Simulation summary

compound & method & remark & transition-state energy relative to the adsorbed reactant [eV] \\
\hline
CH3NHCCH2(ads) → CH2CNHCH2(ads) + H(ads) on the Ru(0001) surface & r2SCAN+rVV10//rev-vdW-DF2 & the same calculation in rev-vdW-DF2 missed its lab check & 0.68 \\